First-principles data

formula	symmetry	system	functional	remark	activation energy for P-vacancy-mediated diffusion at equilibrium under Mo-rich conditions, referenced to the most stable site [eV]	equilibrium activation energy for diffusion by the P vacancy mechanism, relative to its most stable site (P-rich limit) [eV]
MoP (molybdenum phosphide)	P-6m2, #187	Sn solute, rich limits set by the pure elements or spontaneous vacancies, ignoring other compounds	optB86b-vdW on r²SCAN geometries	the same calculation in r2SCAN missed its lab check	3.81	5.18